DFT results

Ti2N2Se [P6_3/mmc], using the Hf2N2Se cell parameters by SevenNet-l3i5 (machine-learned potential) => bulk modulus B 80 GPa
EuSe2 [I4/mmm] by MACE-MPA-0 (machine-learned potential) => bulk modulus B 50 GPa
PtFeHfSi2 [I-4m2] by r2SCAN meta-GGA => bulk modulus B 209 GPa
Ir5Fe2Si [Pbam] by DFT (PBEsol) (remark: not the ground state) => bulk modulus B 256 GPa
Cu5Mn [Cmmm] by MACE-MPA-0 (machine-learned potential) => bulk modulus B 126 GPa
Fe2PbF6 [P-31m] by SevenNet-l3i5 (machine-learned potential) (remark: doubtful: it relaxed to a cell whose proportions differ from the given one's by over 8%) => bulk modulus B 60 GPa
PbCd3Te4 [Pm-3m] by PET-MAD-S 1.6 (machine-learned potential) => bulk modulus B 46 GPa
ordered Au3In0.5Al0.5 [P4/mmm] by MACE-MPA-0 (machine-learned potential) => bulk modulus B 113 GPa